DFT results

WC gives MnFeCo3Ni3 [P4mm] (+4.5% uniaxial strain along [001]) a near-Fermi-level density of states (DOS, window half-width ≈ 0.2 eV) of 1.254 states/eV per atom, a DOS spin polarization near EF of -1.82 % and a highest spin magnetic moment among all atomic sites of 2.670 μ_B. GGA-PBEsol gives Hf2VTiSi4 [Pm] (on the lattice of Hf2ZrTiSi4) a near-Fermi-level density of states (DOS, window half-width ≈ 0.2 eV) of 0.526 states/eV per atom. vdW-DF2 predicts that trigonal WTaS2Se2 [P3m1, No. 156] has a near-Fermi-level density of states (DOS, window half-width ≈ 0.2 eV) of 0.445 states/eV per atom. r2SCAN+D3(BJ) gives orthorhombic B4N3Sb [Pmm2, No. 25] a near-Fermi-level density of states (DOS, window half-width ≈ 0.2 eV) of 0.271 states/eV per atom. GGA-PBE predicts that Na2CuNbO4 [P-6m2] has a near-Fermi-level density of states (DOS, window half-width ≈ 0.2 eV) of 0.203 states/eV per atom. DFT-LDA predicts that trigonal TaPF [P3m1, No. 156] has a near-Fermi-level density of states (DOS, window half-width ≈ 0.2 eV) of 0.649 states/eV per atom and an average vF of 3.735 10⁵ m/s. GGA-PBEsol predicts that AuCu3-type In3Y [Pm-3m, No. 221] has a near-Fermi-level density of states (DOS, window half-width ≈ 0.2 eV) of 0.465 states/eV per atom, a G_VRH of 30.44 GPa, a modulus of elasticity (Hill average) of 78.80 GPa, a stiffness matrix element C11 of 102.0 GPa, a stiffness matrix element C12 of 44.76 GPa and a stiffness matrix element C44 of 31.74 GPa. WC predicts that epsilon-hafnium dihydride [I4/mmm, No. 139] has a near-Fermi-level density of states (DOS, window half-width ≈ 0.2 eV) of 0.165 states/eV per atom and an average vF of 5.156 10⁵ m/s.